Calculated properties

We ran r2SCAN on the P-Mo pair (P_Se–Mo_W) in 2H-WSe2 (2H stacking, cell parameters taken from experiment, defect charge -1) (remark: such values missed their lab check, which had only other elements) and found that its initial-state W 4f binding-energy shift from the perfect crystal (mean over 2 atoms 2.6 Å from the defect's centre) is -0.61 eV, its initial-state Se 3d binding-energy shift from the perfect crystal (mean over 2 atoms 2.6 Å from the defect's centre) is -0.41 eV, its initial-state Se 3d binding-energy shift from the perfect crystal (one atom 2.7 Å from the defect's centre) is -0.45 eV, its initial-state Se 3d binding-energy shift from the perfect crystal (mean over 4 atoms 3.5 Å from the defect's centre) is -0.40 eV, its initial-state W 4f binding-energy shift from the perfect crystal (mean over 2 atoms 3.5 Å from the defect's centre) is -0.34 eV and its initial-state Se 3d binding-energy shift from the perfect crystal (mean over 3 atoms 4.2 Å from the defect's centre) is -0.38 eV.